First-principles data

clean Ir(111), ordered monolayer of the thiol C12H10S (R-SH → RS* + ½ H2, R = biphenyl-4-yl), 3.93 molecules per nm², 2 per cell
functional: optB88-vdW on rev-vdW-DF2 geometries
remark: not checked against measurements; noisy by about 0.05 eV
Φ_bare: 5.78 eV